Computed values

The reaction Hf(NMe2)4 → HfC8H24N4(H)* (in which the surface's O-H bond parts, with what it took from the surface in brackets; Hf(NMe2)4 = tetrakis(dimethylamido)hafnium) at a full inhibitor layer of phenylphosphonic acid (bound by PhPO3H2 + OH* → PC6H5O3* + H* + H2O; 3.3 per nm²) on amorphous HfO2 with 6.7 OH/nm² (1.19 nm² cell, gas at 10 Pa) was studied in transition-state theory on r2SCAN+rVV10 (remark: not checked against measurements; one patch of a glass that a learned potential made; with estimated vibrations), where its log10 of the prefactor of the reaction from the adsorbed state in s⁻¹ (250 °C) equals 9.9 and its log10 of the rate constant of the reaction from the adsorbed state in s⁻¹ (250 °C) equals -1.7.